Q: What does hybrid DFT (HSE06) give for CuV2O6 in P-1 (-1.6% biaxial strain in the (001) plane)?
A: The net magnetization is 0.11 μ_B/atom.

Task: estimate the r2SCAN-L result for Cu4NiSi2S7 in C2 (at 6 GPa).
Answer: net magnetization 0.13 μ_B/atom

Q: What does hybrid DFT (HSE06) give for Na5CoSeO2 in P4/mmm, tetragonal?
A: The net magnetization is 0.22 μ_B/atom.

Task: estimate the HLE17 result for Sr3Cr2N8 in R-3m, rhombohedral.
Answer: net magnetization 0.46 μ_B/atom

Task: estimate the DFT (r2SCAN) result for BaFe2Ga5 in Immm, orthorhombic.
Answer: net magnetization 0.56 μ_B/atom

Task: estimate the N12 result for Rb4TiVF10 in C2/m.
Answer: net magnetization 0.19 μ_B/atom

Task: estimate the DFT (r2SCAN) result for Ta5Fe in Cmmm, orthorhombic (ferromagnetic (110) planes stacked antiferromagnetically).
Answer: net magnetization 0.00 μ_B/atom

Q: What does OFR2 give for ZrMnPd6 in P4/mmm (on the lattice of TaMnPd6)?
A: The net magnetization is 0.54 μ_B/atom.

Task: estimate the HISS result for OsS2Br12 in C2/m (at 1.5 GPa).
Answer: net magnetization 0.13 μ_B/atom

Q: What does PBEsol+U give for LaFeO3 in R-3c (spins up-up-down-down)?
A: The net magnetization is 0.00 μ_B/atom.
In experiments on LaFeO3 (orthorhombic perovskite, Pnma), the saturation moment per atom is 0.0088 μB (single crystal, in a saturating field, weak ferromagnetic moment of canted antiferromagnet, bulk).

Q: What does SOGGA11 give for CrVMoN3 in P3m1 (remark: doubtful)?
A: The net magnetization is 0.23 μ_B/atom.

Q: What does PBEsol+SOC give for BaMn2F6 in P-31m, trigonal (parallel magnetic moments)?
A: The net magnetization is 1.11 μ_B/atom.

Task: estimate the DFT-LDA result for CoPtNi2Ag4 in I4mm, tetragonal.
Answer: net magnetization 0.30 μ_B/atom

Q: What does GAM give for TiCo4Cu3 in I4/mmm, tetragonal (under 9 GPa) (remark: doubtful)?
A: The net magnetization is 0.69 μ_B/atom.

Q: What does r2SCAN+SOC give for Heusler Ni2FeAl?
A: The net magnetization is 0.91 μ_B/atom.

Task: estimate the TM result for Pt3Fe3Cu2 in Cmmm, orthorhombic.
Answer: net magnetization 1.28 μ_B/atom